DFT results

crystal & symmetry & system & theory & result \\
\hline
β-Ga2O3 & C2/m & B on Ga's site, tetrahedral Ga site, neutral, B relaxed off the site & r2SCAN & distance from B to O (the nearest O among the neighbors of B and of its starting site) 1.39 Å; stretching force constant between B and O (the nearest O among the neighbors of B and of its starting site) 20.7 eV/Å²; distance from B to O (the 2nd to 3rd nearest O among the neighbors of B and of its starting site) 1.42 Å; stretching force constant between B and O (the 2nd to 3rd nearest O among the neighbors of B and of its starting site) 16.5 eV/Å²; distance from B to O (the 4th nearest O among the neighbors of B and of its starting site) 2.53 Å; stretching force constant between B and O (the 4th nearest O among the neighbors of B and of its starting site) -2.8 eV/Å² \\
rutile SnO2 & - & B substituting for Sn, q = -1, off-site relaxation to a geometry resembling B_i + neighboring vacancy & PBEsol & distance from B to O (the 6th nearest O among the neighbors of B and of its starting site) 2.98 Å; stretching force constant between B and O (the 6th nearest O among the neighbors of B and of its starting site) -0.7 eV/Å² \\